1. hydroxylated α-Al2O3(0001), with 15.3 bridging OH per nm², band of the rock of CH2 bonded to C and Ru (mixed with the twist of CH2 bonded to C and Ru; the 2nd highest in wavenumber of 3 such; one mode per cell) at the reacting site after the step Ru(dmbd)(CO)3 → Ru(dmbd)(CO)2* + CO (dmbd = 2,3-dimethylbutadiene), 1.4 nm² cell: r²SCAN+rVV10 (remark: the product may have lower forms) share of the named motion in the band 42 %
2. otherwise H-covered Si(001)-2×1, band of the rock of GeH3 bonded to Ge (2 modes per cell) at the reacting site after the step Ge2H6(g) → Ge2H5* + H* (at the two atoms of one dimer (bare Si and bare Ge)), 2.4 nm² cell: r²SCAN+rVV10 (remark: the product may have lower forms) share of the named motion in the band 78 %
3. OH-terminated α-cristobalite SiO2(101) with 4.9 single Si-OH groups per nm², band of the Si-O stretch of OH bonded to Si (mixed with the motion of the slab's own bonds; 2 modes per cell) at the reacting site after the step Hf-O-H* + SiCl4 → Hf-O-SiCl3* + HCl (earlier: HfCl4 binds at O-H and loses Cl as HCl, then H2O replaces the grafted group's Cl with OH, releasing HCl (three times)), in-plane cell area of 1.6 nm²: r²SCAN+rVV10 (remark: the product may have lower forms) share of the named motion in the band 73 %
4. clean Ru(0001) surface, band of the rock of CH2 bonded to C and two Ru (the 3rd highest in wavenumber of 3 such; one mode per cell) at the reacting site after the step Et* → CH2=CH2* + H* (earlier: Et is adsorbed alone), in-plane cell area of 1.0 nm²: r²SCAN+rVV10 (remark: the product may have lower forms) share of the named motion in the band 77 %
5. clean Al(111) surface, band of the skeletal bend at CH bonded to Al and two C (mixed with the skeletal bend at CH bonded to two C; one mode per cell) at the reacting site after the step RuCp2 → Ru(C5H5)* + C5H5*, in-plane cell area of 1.1 nm²: r²SCAN+rVV10 (remark: the product may have lower forms) share of the named motion in the band 54 %
6. aminated monoclinic HfO2(001) with 3.8 bridging NH2 and 3.8 bridging OH per nm², band of the wag of NH2 bonded to two Hf (mixed with the twist of NH2 bonded to two Hf; 3 modes per cell) at the reacting site before the step N-H* + HfCl4 → N-HfCl3* + HCl, in-plane cell area of 1.1 nm²: r²SCAN+rVV10 share of the named motion in the band 74 %
7. a-InGaZnO4 (6.9 OH/nm²), band of the Ga-O stretch of O bonded to Ga and Mo (mixed with the Mo-O stretch of O bonded to Ga and Mo; one mode per cell) at the reacting site before the step O-H* + O-MoO2Cl* → (O)2MoO2* + HCl (earlier: MoO2Cl2 binds at O-H and loses Cl as HCl), in-plane cell area of 1.2 nm²: r²SCAN+rVV10 (remark: one small patch, and a learned potential made the glass; less sure, as it couples to atoms that were held) share of the named motion in the band 65 %
8. p(2×2) buckled-dimer reconstruction of clean Ge(100), band of the rock of CH3 bonded to Si (mixed with the antisymmetric Si-C stretch of CH3 bonded to Si; the 3rd highest in wavenumber of 3 such; 2 modes per cell) at the reacting site after the step SiMe3(NMe2) → SiMe3* + NMe2*, in-plane cell area of 1.3 nm²: r²SCAN+rVV10 (remark: the product may have lower forms) share of the named motion in the band 67 %
9. O/Ir(111) at θ = 1/4 ML, fcc hollow sites, (2×2), band of the bend of CH bonded to two C and Ir (mixed with the C-C stretch of CH bonded to two C and Ir; the highest in wavenumber of 6 such; one mode per cell) at the reacting site after the step RuCp2 → Ru(C5H5)* + C5H5*, in-plane cell area of 1.0 nm²: r²SCAN+rVV10 (remark: the product may have lower forms) share of the named motion in the band 49 %
10. clean Mo(110) surface, band of the up-and-down vibration of H bonded to three Mo (mixed with the in-plane vibration of H bonded to three Mo; one mode per cell) at the reacting site before the step C5H5* + H* → CpH (earlier: CpH dissociates at a bond to H), in-plane cell area of 1.1 nm²: r²SCAN+rVV10 share of the named motion in the band 67 %
11. OH/NH-terminated β-Si3N4(0001) (6.0 OH nm⁻², 6.0 NH nm⁻²), band of the bend of NH bonded to two Si (mixed with the torsion of OH bonded to Si; the lower in wavenumber of 2 such; one mode per cell) at the reacting site before the step O-H* + SiMe3(NMe2) → O-SiMe3* + HNMe2, in-plane cell area of 1.5 nm²: r²SCAN+rVV10 share of the named motion in the band 73 %
12. AlN(10-10) with 1 ML OH atop surface Al and 1 ML H atop surface N (one per site), band of the bend of OH bonded to Al (mixed with the Al-O stretch of OH bonded to Al; 3 modes per cell) at the reacting site before the step O-H* + Hf(NMe2)4 → O-Hf(NMe2)3* + HNMe2, in-plane cell area of 0.9 nm²: r²SCAN+rVV10 share of the named motion in the band 62 %